a Si vacancy near the interface of pseudomorphic Si0.75Ge0.25 on Si(001), 2.1 Å into the Si0.75Ge0.25 from interface 1, at a site bonded to 4 Si; hybrid DFT (HSE06) (remark: one site in one model; this method missed its lab check); a_iso (29Si, atom with the most spin, q = +1): -229.6 MHz
near-interfacial oxygen vacancy in the SiO2/Si(001) system, within a-SiO2, 3.1 Å beyond interface 2, first shell of 2 Si; hybrid DFT (HSE06) (remark: one site in one model; the defect moves or rebonds away from this site; this method missed its lab check); a_iso (29Si, atom with the most spin, q = -1): -1212.4 MHz
an N vacancy near the interface of Si3N4 on Si(111), 3.6 Å into the amorphous Si3N4 from interface 2, at a site bonded to 3 Si; hybrid DFT (HSE06) (remark: one site in one model; the carrier is trapped on other atoms nearby; this method missed its lab check); a_iso (29Si, atom with the most spin, q = 0): -1075.5 MHz
SiO2 on Si0.75Ge0.25(001) strained to the silicon lattice, Si dangling bond (backed by two Si and one Ge, a centre of the Pb family) near the interface, 0.9 Å from interface 1 on the Si0.75Ge0.25 side; hybrid DFT (HSE06) (remark: one site in one model; this method missed its lab check); a_iso (29Si, atom with the most spin, q = 0): -293.4 MHz